Simulation summary

[r²SCAN+D3(BJ)] SnAsBr (P3m1): lattice parameter a = 3.990 angstrom, unit cell dimension c = 6.200 angstrom, density = 5.315 g/cm³, mean nearest-neighbour (NN) spacing = 2.761 angstrom
[DFT (PBEsol)] GaAl₂N₃ (Cm), +1.5% equibiaxial strain in (010): lattice parameter a = 11.65 angstrom, b = 3.109 angstrom, unit cell dimension c = 7.531 angstrom, density = 4.173 g/cm³, mean nearest-neighbour (NN) spacing = 1.912 angstrom, minimum distance from Al to its nearest neighbors = 1.899 angstrom
[DFT (PBE)] Pt₃Ni₅Si₈ (Cm): lattice parameter a = 11.66 angstrom, b = 6.904 angstrom, unit cell dimension c = 5.348 angstrom, density = 8.510 g/cm³, mean nearest-neighbour (NN) spacing = 2.332 angstrom, β (conventional cell) = 90.30 degrees
[DFT (PBE)] ordered In₀.₅Ga₀.₅S, two-dimensional crystal, -0.5% uniaxial strain along the shortest lattice vector: lattice parameter a = 3.731 angstrom, b = 6.543 angstrom, mean nearest-neighbour (NN) spacing = 2.394 angstrom, thickness d from the bottommost to the topmost atom = 4.990 angstrom, maximum first-shell Ga–neighbour separation r_max = 2.657 angstrom, in-plane transverse strain = 0.119 %